Computed values

We ran DFT-PBEsol on Al3 Mg5 in #38 and found that its V/N is 20 Å³/atom.
We ran DFT-PBE on the (100) face of Si1 Te1 Zr1 in #129 (9.3 Å thick film) (remark: doubtful: it includes the strain energy of another functional's geometry) and found that its surface energy σ is 1.3 J/m2.